Simulation summary

Compound & Space group & Method & Result \\
\hline
Rb2AuI & R-3m, #166 & r²SCAN+rVV10 & EFG tensor eigenvalue Vzz for Au -1.32 ×10²¹ V/m²; gold electric field gradient (EFG) asymmetry parameter 0.00; magnitude of the Au quadrupole coupling constant 17.4 MHz; highest pure quadrupole resonance frequency of gold 8.70 MHz \\
CsBiHgCl6 & P312, #149 & r²SCAN+rVV10 & EFG tensor eigenvalue Vzz for Bi -0.061 ×10²¹ V/m² \\